DFT results

With r2SCAN + SOC, we obtain for electrons in Ba4Se3S in R-3m a S (900 K, doping 1e+18 cm⁻³) of -638 μV/K, a S (900 K, doping 1e+19 cm⁻³) of -440 μV/K, a S (900 K, doping 1e+20 cm⁻³) of -246 μV/K and a S (900 K, doping 1e+21 cm⁻³) of -83 μV/K.

With r2SCAN + SOC, we obtain for p-type conduction in monoclinic Cu2CdSiTe2S2 in C2, #5 (remark: The undoped crystal's own electrons and holes change the coefficient by 10 μV/K or more up to 10¹⁸ per cm³ at 900 K, and the second set's often at heavier doping and lower temperature too. Those values hang on the gap, and on giving electrons and holes the same relaxation time. r2SCAN usually makes a gap too narrow. HSE06 gives these bands a gap of 1.55 eV) a S (900 K, doping 1e+18 cm⁻³) of 634 μV/K, a S (900 K, doping 1e+19 cm⁻³) of 507 μV/K, a S (900 K, doping 1e+20 cm⁻³) of 320 μV/K and a S (900 K, doping 1e+21 cm⁻³) of 163 μV/K.

With HSE06 + SOC, we obtain for p-type conduction in monoclinic Bi2OF4 in C2/c, #15 a S (900 K, doping 1e+18 cm⁻³) of 812 μV/K, a S (900 K, doping 1e+19 cm⁻³) of 614 μV/K, a S (900 K, doping 1e+20 cm⁻³) of 416 μV/K and a S (900 K, doping 1e+21 cm⁻³) of 219 μV/K.

Calculations on p-type conduction in orthorhombic Y3BiO7 in Cmcm, #63 with HSE06 + SOC yield a S (900 K, doping 1e+18 cm⁻³) of 745 μV/K, a S (900 K, doping 1e+19 cm⁻³) of 547 μV/K, a S (900 K, doping 1e+20 cm⁻³) of 350 μV/K and a S (900 K, doping 1e+21 cm⁻³) of 166 μV/K.

With r2SCAN + SOC, we obtain for electrons in RhAsS in Pca21 (remark: The undoped crystal's own electrons and holes change the coefficient by 10 μV/K or more up to 10¹⁸ per cm³ at 900 K, and the second set's often at heavier doping and lower temperature too. Those values hang on the gap, and on giving electrons and holes the same relaxation time. r2SCAN usually makes a gap too narrow. HSE06 gives these bands a gap of 1.83 eV) a S (900 K, doping 1e+18 cm⁻³) of -768 μV/K, a S (900 K, doping 1e+19 cm⁻³) of -602 μV/K, a S (900 K, doping 1e+20 cm⁻³) of -406 μV/K and a S (900 K, doping 1e+21 cm⁻³) of -223 μV/K.

With HSE06 + SOC, we obtain for CB electrons in cubic cesium hexaiodohafnate (Cs2HfI6) in Fm-3m, #225 a S (900 K, doping 1e+18 cm⁻³) of -755 μV/K, a S (900 K, doping 1e+19 cm⁻³) of -557 μV/K, a S (900 K, doping 1e+20 cm⁻³) of -358 μV/K and a S (900 K, doping 1e+21 cm⁻³) of -157 μV/K.

With r2SCAN + SOC, we obtain for CB electrons in monoclinic AgBi2Se3Cl in P2_1/m, #11 (remark: The undoped crystal's own electrons and holes change the coefficient by 10 μV/K or more up to 10¹⁸ per cm³ at 600 K and up to 10¹⁹ at 900 K, and the second set's often at heavier doping and lower temperature too. Those values, of which some even have their sign reversed, hang on the gap, and on giving electrons and holes the same relaxation time. r2SCAN usually makes a gap too narrow. HSE06 gives these bands a gap of 0.81 eV) a S (900 K, doping 1e+18 cm⁻³) of 29 μV/K, a S (900 K, doping 1e+19 cm⁻³) of -176 μV/K, a S (900 K, doping 1e+20 cm⁻³) of -231 μV/K and a S (900 K, doping 1e+21 cm⁻³) of -83 μV/K.

Calculations on holes in BiPdSbO6 in P312 with HSE06 + SOC yield a S (900 K, doping 1e+18 cm⁻³) of 702 μV/K, a S (900 K, doping 1e+19 cm⁻³) of 505 μV/K, a S (900 K, doping 1e+20 cm⁻³) of 318 μV/K and a S (900 K, doping 1e+21 cm⁻³) of 164 μV/K.

Calculations on p-type conduction in monoclinic TaSbO5 in C2/c, #15 with HSE06 + SOC yield a S (900 K, doping 1e+18 cm⁻³) of 752 μV/K, a S (900 K, doping 1e+19 cm⁻³) of 554 μV/K, a S (900 K, doping 1e+20 cm⁻³) of 358 μV/K and a S (900 K, doping 1e+21 cm⁻³) of 181 μV/K.

Calculations on p-type conduction in monoclinic gallium orthoniobate (GaNbO4) in P2/c, #13 with HSE06 + SOC yield a S (900 K, doping 1e+18 cm⁻³) of 875 μV/K, a S (900 K, doping 1e+19 cm⁻³) of 677 μV/K, a S (900 K, doping 1e+20 cm⁻³) of 479 μV/K and a S (900 K, doping 1e+21 cm⁻³) of 282 μV/K.

Calculations on CB electrons in orthorhombic gallium(III) arsenate (GaAsO4) in C222_1, #20 with r2SCAN + SOC yield a S (900 K, doping 1e+18 cm⁻³) of -538 μV/K, a S (900 K, doping 1e+19 cm⁻³) of -342 μV/K and a S (900 K, doping 1e+20 cm⁻³) of -159 μV/K.

With HSE06 + SOC, we obtain for CB electrons in monoclinic barium bismuth oxide in C2/m, #12 a S (900 K, doping 1e+18 cm⁻³) of -177 μV/K, a S (900 K, doping 1e+19 cm⁻³) of -311 μV/K and a S (900 K, doping 1e+20 cm⁻³) of -181 μV/K.